Simulation summary

1. trigonal HfSi$_{5}$C$_{6}$ (space group P3m1): HSE06@PBE calculated band gap 1.92 eV
2. trigonal MnFeCo (space group P3m1): MACE-MPA-0 (machine-learned potential) polycrystalline shear modulus in the Voigt-Reuss-Hill approximation 80.25 GPa, Hill-averaged Young's modulus 198.1 GPa, elastic stiffness constant C$_{11}$ 250.5 GPa, elastic stiffness constant C$_{12}$ 59.62 GPa, elastic stiffness constant C$_{13}$ 42.63 GPa, elastic stiffness constant C$_{33}$ 332.6 GPa